Compound & Symmetry & Method & Result \\
\hline
Mg3La3Pt2Ag & P-62m, #189 & PET-OMat-S (machine-learned potential) & polycrystalline shear modulus in the Voigt-Reuss-Hill approximation 20.86 GPa; Young's modulus (Voigt–Reuss–Hill average) 55.94 GPa; C11 80.26 GPa; C12 40.59 GPa; C13 51.17 GPa; C33 82.21 GPa \\
La2NOCl & P3m1 & SG4 & polycrystalline shear modulus in the Voigt-Reuss-Hill approximation 32.74 GPa; Young's modulus (Voigt–Reuss–Hill average) 85.10 GPa; C11 137.5 GPa; C12 79.49 GPa; C13 39.06 GPa \\